First-principles data

a-InGaO (In:Ga = 1:2), O atom (neighbours Ga at 1.85 Å (which has 4 O), Ga at 1.92 Å (4 O), Ga at 1.94 Å (5 O)), undefected host, quenched structure no. 6
functional: r2SCAN ΔSCF
remark: not checked against measurements; a learned potential made the glass
O 1s core-level binding energy shift relative to the O average in the defect-free film: 0.28 eV

a-InZnO (In:Zn = 1:5), O atom (of a hydroxyl; neighbours Zn at 1.92 Å (which has 4 O), Zn at 1.93 Å (3 O); H at 0.994 Å; 0.99 Å from the defect) at interstitial H (charge -1; as a hydroxyl; nearest metals Zn at 2.5 Å, Zn at 2.5 Å, Zn at 2.5 Å, Zn at 2.6 Å and Zn at 3.1 Å)
functional: HSE06 ΔSCF on r2SCAN geometries
remark: a learned potential made the glass; it may ionize in a larger cell; metals trap two of the electrons, and in HSE06 such forms are almost never as stable as charge +1; without the cell's charged background, about 0.2 eV higher per unit of positive charge
O 1s core-level binding energy shift relative to the O average in the defect-free film: 0.23 eV

clean GaN(10-10) surface, O atom (in O4Ru; bonded to Ru, and to Ga of the surface) of reacted RuO4 (split into O3Ru (on Ga and N) and O (on Ga)), 1.01 nm⁻² coverage
functional: HSE06 ΔSCF on r2SCAN+rVV10 geometries
remark: not checked against measurements; other products may be lower; less sure, as electrons probably drifted into a level that the hole pulls down
O 1s binding energy shift relative to O bonded to Ru in gas-phase RuO4: -4.12 eV

Al2O3 on (001) silicon, O atom (bonded to 3 Al at 1.85 to 1.96 Å; 2.8 Å from the defect's centre; 6.0 Å into the amorphous Al2O3 from the interface) at an O vacancy (charge 0; 3.8 Å into the amorphous Al2O3 from the interface) in a stack
functional: PBEsol ΔSCF on HSE06 geometries
remark: atoms' shifts narrowly missed their lab check; one small model of the interface; includes a wider rearrangement of the stack
ΔE_B(O 1s) referenced to the average line position inside the a-Al2O3 layer without the defect: 0.72 eV
O 1s binding energy shift due to initial-state effects, relative to the line averaged over the interior of the amorphous Al2O3 before the defect is introduced: 1.20 eV
screening contribution to the O 1s binding-energy shift with respect to the average inside the a-Al2O3 without the defect: -0.48 eV

monoclinic HfO2 [P21/c], Nb on Hf's site next to Sc on Hf's site, charge 0, atom: O with 1 Nb at 1.88 Å, 1 Sc at 2.16 Å and 1 Hf at 2.19 Å, 1.9 Å from the defect
functional: r2SCAN ΔSCF
remark: such values missed their lab check
O 1s BE shift referenced to the same crystallographic site in the pristine host: 0.34 eV
ΔE_B(O 1s) relative to the perfect-crystal O site average: 0.10 eV
initial-state component of the oxygen 1s XPS chemical shift, referenced to the same crystallographic site in the defect-free host: 0.68 eV
final-state contribution to the O 1s core-level shift relative to the same site in the perfect crystal: -0.34 eV

amorphous In-Ga-Zn-O (In:Ga:Zn = 2:1:3), O atom (neighbours Ga at 1.93 Å (which has 4 O), In at 2.08 Å (5 O), In at 2.23 Å (6 O); 1.95 Å from the defect) at an O vacancy (charge +2; the missing O was bonded to 3 In and 1 Zn; nearest metals In at 2.1 Å, In at 2.4 Å, In at 2.7 Å, Zn at 2.8 Å and Zn at 3.4 Å)
functional: r2SCAN ΔSCF
remark: not checked against measurements; a learned potential made the glass; includes a lasting rearrangement of the glass; without the cell's charged background, about 0.2 eV higher per unit of positive charge
O 1s core-level binding energy shift relative to the O average in the defect-free film: 0.28 eV

rhombohedral perovskite LaAlO3, Bi on the Al site, charge 0, atom: O with 1 Al at 1.78 Å, 1 Bi at 2.20 Å and 4 La at 2.40 to 3.26 Å, 2.2 Å from the defect
functional: PBEsol ΔSCF on r2SCAN geometries
remark: such values missed their lab check
O 1s core-electron binding energy shift (ΔCEBE) relative to the pristine lattice: -0.53 eV

orthorhombic Hf0.5Zr0.5O2(100) on amorphous SiO2, O atom (bonded to 1 Si at 1.63 Å, 1 Zr at 2.15 Å and 1 Hf at 2.24 Å; 2.8 Å from the defect's centre; at the interface) at an O vacancy (charge -2; 0.4 Å into the orthorhombic Hf0.5Zr0.5O2 from the interface) in a stack
functional: PBEsol ΔSCF on HSE06 geometries
remark: atoms' shifts narrowly missed their lab check; one small model of the interface; the alloy is an ordered stand-in
ΔBE (O 1s, same atom, with defect minus without): -2.50 eV
O 1s core-level shift in the initial-state approximation, with respect to the same atom in the absence of the defect: -2.00 eV
contribution of final-state screening to the oxygen 1s XPS shift compared with the same atom without the defect: -0.50 eV

silanol-terminated SiO2 (α-cristobalite, (101) face) with 4.9 single ≡Si–OH sites per nm², O atom (in C9H17N2O3Zr; bonded to H and O; donating an H bond to O) of the adsorbed product of the step O-Zr(C5H5)(NMe2)2* + O3 → O-Zr(C5H5)(NMe2)(NMeCH2-OOOH)* (earlier: ZrCp(NMe2)3 binds at O-H and loses NMe2 as HNMe2), 0.61 nm⁻² coverage
functional: PBEsol ΔSCF on r2SCAN+rVV10 geometries
remark: not checked against measurements; the product may have lower forms; less sure, as electrons probably drifted into a level that the hole pulls down
O 1s core-level shift (CLS) from O bonded to O in the free O3 molecule: -2.78 eV

amorphous In-Ga-Zn oxide (In:Ga:Zn = 2:3:1), O atom (neighbours Ga at 1.83 Å (which has 4 O), Ga at 1.87 Å (4 O), In at 2.00 Å (5 O)), defect-free, quenched sample 4
functional: r2SCAN ΔSCF
remark: not checked against measurements; a learned potential made the glass
O 1s core-level binding energy shift relative to the O average in the defect-free film: 0.50 eV

hafnon (HfSiO4), complex of H in an interstitial position and a Hf vacancy defect, charge -1, atom: O with 1 O at 1.49 Å, 1 Si at 1.71 Å and 1 Hf at 2.36 Å, 2.3 Å from the defect
functional: r2SCAN ΔSCF
remark: such values missed their lab check; less sure, as charge may have moved towards the hole
O 1s core-electron binding energy shift (ΔCEBE) relative to the pristine lattice: 2.03 eV
final-state contribution to the O 1s core-level shift relative to the perfect crystal: -0.27 eV

a-GaZnO (Ga:Zn = 1:2), O atom (of a hydroxyl; neighbours Zn at 1.91 Å (which has 4 O), Zn at 2.03 Å (4 O), Zn at 2.19 Å (5 O); H at 1.027 Å; 1.03 Å from the defect) at interstitial H (charge -1; as a hydroxyl; nearest metals Zn at 2.2 Å, Zn at 2.4 Å, Zn at 2.5 Å, Zn at 2.6 Å and Zn at 2.7 Å)
functional: r2SCAN ΔSCF
remark: a learned potential made the glass; metals trap two of the electrons, and in HSE06 such forms are almost never as stable as charge +1; includes a lasting rearrangement of the glass; without the cell's charged background, about 0.2 eV higher per unit of positive charge
O 1s core-level binding energy shift relative to the O average in the defect-free film: 0.49 eV

amorphous ZrO2 on amorphous Al2O3, O atom (bonded to 4 Zr at 2.15 to 2.68 Å; 5.1 Å from the defect's centre; 5.1 Å into the amorphous ZrO2 from the other interface) at an O vacancy (charge 0; 5.6 Å into the amorphous ZrO2 from the interface) in a stack
functional: r2SCAN ΔSCF on HSE06 geometries
remark: atoms' shifts narrowly missed their lab check; one small model of the interface
ΔBE (O 1s, same atom, with defect minus without): -0.09 eV

Ga2O3 in the amorphous state, O atom (neighbours Ga at 1.76 Å (which has 4 O), Ga at 1.78 Å (4 O)), undefected host, quenched structure no. 5
functional: HSE06 ΔSCF on r2SCAN geometries
remark: not checked against measurements; a learned potential made the glass
O 1s core-level binding energy shift relative to the O average in the defect-free film: -1.07 eV

orthorhombic Hf0.5Zr0.5O2 between W(001) electrodes, O atom (bonded to 1 Hf at 2.04 Å and 2 Zr at 2.15 to 2.16 Å; 3.3 Å from the defect's centre; 3.6 Å into the orthorhombic Hf0.5Zr0.5O2 from the electrode's outer plane that the polarization points towards) at an O vacancy (2.0 Å into the orthorhombic Hf0.5Zr0.5O2 from the electrode's outer plane that the polarization points towards) in a stack
functional: LAK ΔSCF on r2SCAN geometries
remark: atoms' shifts narrowly missed their lab check; one small model of the interface; the shift's zero is unsure by a few tenths of an eV
O 1s CLS referenced to the mean line 3 to 5.5 Å from the electrode in the orthorhombic Hf0.5Zr0.5O2 without the defect: -0.34 eV

a-GaZnO (Ga:Zn = 1:1), O atom (neighbours Ga at 1.82 Å (which has 4 O), Zn at 1.91 Å (4 O), Zn at 2.04 Å (4 O)), undefected host, quenched structure no. 7
functional: LAK ΔSCF on r2SCAN geometries
remark: not checked against measurements; a learned potential made the glass
O 1s core-level binding energy shift relative to the O average in the defect-free film: -0.46 eV